Crystal; Case; Method; Stretched O-H bond length in the TS geometry (bond breaking) [Å]; Absolute value of the transition-state imaginary frequency, frozen slab [cm^-1]; Total net Bader charge of the adsorbed species in the TS geometry [e]; Zero-point energy correction to the forward activation energy [eV]
surface reaction CH3OH_ads → CH3O_ads + H_ads on Ir(211) with 1.8 × 10¹⁴ cm⁻² of preadsorbed CH2CHCH2; supercell area of 1.09 nm²; rev-vdW-DF2; 1.36; 1101; -0.18; -0.19